Computed values

When Sr2GeO2Se2 [C2/m, #12] is calculated with MACE-MPA-0 (machine-learned potential), the G_Hill is 21.01 GPa, the E_Hill is 55.54 GPa, the Poisson's ratio (Voigt–Reuss–Hill average) is 0.322, the longitudinal acoustic velocity (polycrystalline average) is 3.982 km/s, the transverse acoustic velocity v_T in polycrystalline form is 2.042 km/s and the Θ_D (elastic) is 248.4 K.
We ran BEEF-vdW on Be4FeGe [F-43m] and found that its G_Hill is 75.86 GPa, its E_Hill is 193.5 GPa, its second-order elastic constant C11 is 322.1 GPa, its second-order elastic constant C12 is 54.40 GPa, its second-order elastic constant C44 is 50.88 GPa and its Poisson's ratio (Voigt–Reuss–Hill average) is 0.276.
We ran PET-OMat-S (machine-learned potential) on Zr2GeC MAX phase and found that its G_Hill is 82.52 GPa, its E_Hill is 205.9 GPa, its second-order elastic constant C11 is 240.5 GPa, its second-order elastic constant C12 is 93.14 GPa, its second-order elastic constant C13 is 83.91 GPa and its second-order elastic constant C33 is 223.1 GPa.
We ran MACE-MPA-0 (machine-learned potential) on Co3Pt7 [C2/m, #12] and found that its G_Hill is 97.34 GPa, its E_Hill is 258.6 GPa, its Poisson's ratio (Voigt–Reuss–Hill average) is 0.328, its longitudinal acoustic velocity (polycrystalline average) is 4.637 km/s, its transverse acoustic velocity v_T in polycrystalline form is 2.346 km/s and its Θ_D (elastic) is 321.2 K.
We ran PET-MAD-S 1.6 (machine-learned potential) on Zr4AlCdC2 [P-6m2, #187] and found that its G_Hill is 60.23 GPa, its E_Hill is 152.8 GPa, its second-order elastic constant C11 is 232.6 GPa, its second-order elastic constant C12 is 53.24 GPa, its second-order elastic constant C13 is 58.00 GPa and its second-order elastic constant C33 is 189.1 GPa.
When Ir4Ni3Ag [P-4m2] is calculated with MACE-MPA-0 (machine-learned potential), the G_Hill is 102.6 GPa, the E_Hill is 269.9 GPa, the second-order elastic constant C11 is 352.5 GPa, the second-order elastic constant C12 is 204.3 GPa, the second-order elastic constant C13 is 186.4 GPa and the second-order elastic constant C33 is 332.6 GPa.
We ran PET-MAD-S 1.6 (machine-learned potential) on Zn3SeTe2 [I-4m2, #119] and found that its G_Hill is 26.45 GPa, its E_Hill is 67.51 GPa, its second-order elastic constant C11 is 90.48 GPa, its second-order elastic constant C12 is 21.08 GPa, its second-order elastic constant C13 is 39.14 GPa and its second-order elastic constant C33 is 72.95 GPa.
When ZrPt2Ga [P4_2/mmc, #131] is calculated with SevenNet-0 (machine-learned potential), the G_Hill is 28.83 GPa, the E_Hill is 82.14 GPa, the second-order elastic constant C11 is 207.2 GPa, the second-order elastic constant C12 is 185.0 GPa, the second-order elastic constant C13 is 146.2 GPa and the second-order elastic constant C33 is 263.4 GPa.